DFT results

The ligand transfer O* + SOF2 → O-SOF* + F*, which hands F to a top In atom (originally bonded to 5 O) on In2O3 (bixbyite), (111) surface, no adsorbates (lateral cell area of 1.78 nm²) was studied in r2SCAN+rVV10, where its new fluorine–indium bond length in the product equals 1.98 Å and its new sulfur–oxygen bond length in the product equals 1.55 Å.